DFT results

molybdenum nitride (MoN) (P6₃/mmc) was studied in WC, where its near-Fermi-level density of states (DOS, window half-width ≈ 0.4 eV) equals 0.418 states/eV per atom.